compound, space group, system, theory, remark, γ_surf [J/m²]
Gd₂AgZn, No. 123, "(110) surface plane, 5.1 Å thick film", BEEF-vdW, doubtful: it includes the strain energy of another functional's geometry, 0.98